Computed values

ZrK₂CsCl₈ (space group No. 10)
functional: r2SCAN+rVV10
mean electron effective mass: 0.21 electron masses